{"formula": "alpha-quartz SiO2", "sg": "P3221", "case": "As on Si's site next to a vacancy of O, net spin 0 μB at charge +1 and 1 μB at charge 0, in a metastable form at charge 0", "xc": "HSE06", "remark": "one vibration describes it poorly; from an extrapolated curve; such values missed their lab check", "Huang–Rhys S of the final charge state 0 after a vertical transition at the geometry of charge state +1": 170}